DFT results

* the reaction CH3CH2OH* → CH2CH2OH* + H* on Ru(0001) precovered with 1.3 hfac per nm², 1.59 nm² cell, hfac: hexafluoroacetylacetonate: harmonic transition-state theory on RPBE//rev-vdW-DF2 (remark: any barrier to entering the layer is left out) decadic logarithm of the reactive sticking coefficient at 300 °C in the absence of blocking by the layer -9.7
* elementary step HCHO(ad) → HCO(ad) + H(ad) on acac-modified Mo(110) (ligand density 2.3 nm⁻²), 1.75 nm² cell, acac: acetylacetonate: harmonic transition-state theory on r²SCAN+rVV10//rev-vdW-DF2 (remark: the same calculation in rev-vdW-DF2 missed its lab check on clean surfaces' barriers; the layer has a lower arrangement that the search missed; any barrier to entering the layer is left out) decadic logarithm of the reactive sticking coefficient at 300 °C in the absence of blocking by the layer 0.0